Calculated properties

BaLaAu₂As₂ (space group P3̄m1) by PBEsol (remark: without LO-TO splitting) -> highest-frequency Γ mode without LO–TO splitting 175 cm^-1
Ti₆BSb₂ (space group P6̄2m) by HSE06 (remark: without LO-TO splitting) -> highest-frequency Γ mode without LO–TO splitting 579 cm^-1
GaAlN2 (space group I-42d), -1.5% biaxial strain in the (001) plane by r²SCAN -> a 4.368 Å, lattice parameter c 9.014 Å, crystallographic density D_x 4.818 g/cc, ⟨d_NN⟩ 1.895 Å, d_min(N–first shell) 1.878 Å, maximum first-shell bond length around nitrogen 1.946 Å
La₃Ga (space group I4/mmm) by PET-OMAD-S (machine-learned potential) -> cell volume per atom 28.2 Å3/atom
SrTlClBr₂ (space group P2₁/m) by PET-OMAD-S (machine-learned potential) -> formation energy per atom -1.79 eV/atom
Cd₃Hg₂S₅ (space group R3m), uniaxial strain ∥ [0001]: -2% by MS0 -> cell volume per atom 25.6 Å3/atom
CaAuO₂ (space group C2/m) by PBEsol+D3 -> theoretical energy gap 1.27 eV
Ti₂Te (space group P6₃/mmc) by optB86b-vdW (remark: doubtful: it includes the strain energy of another functional's geometry) -> formation energy per atom -0.30 eV/atom